DFT results

Within r²SCAN+U, MgMo$_{2}$O$_{4}$ [#227] is found to have a lowest zone-center optical mode frequency found in either magnetic configuration of 141 cm⁻¹ and a Γ-point spin-phonon shift of 107 cm⁻¹.

Within r²SCAN+U, YBiFe6(BO3)8 [P2] is found to have a lowest zone-center optical mode frequency found in either magnetic configuration of 48 cm⁻¹ and a Γ-point spin-phonon shift of 6 cm⁻¹.

Within r²SCAN+U, KNaMo2O4 [R-3m] is found to have a lowest zone-center optical mode frequency found in either magnetic configuration of 69 cm⁻¹ and a Γ-point spin-phonon shift of 19 cm⁻¹.